DFT results

With r2SCAN+rVV10, we obtain for the band of the antisymmetric C-H stretch of CH3 bonded to O (4 modes per cell) at the reacting site after the step O-Hf(OMe)3* → O-HfH(OMe)2* + H2C=O (earlier: Hf(OMe)4 monomer binds at O-H and loses OMe as MeOH) on low-cristobalite SiO2(101) (single-silanol coverage: 4.9 nm⁻²) (1.6 nm² supercell) (remark: the product may have lower forms) a bond length averaged over the stretching bonds of 1.094 angstrom and an axial component of the bond's Cartesian interatomic force constant of 29.6 eV/Å².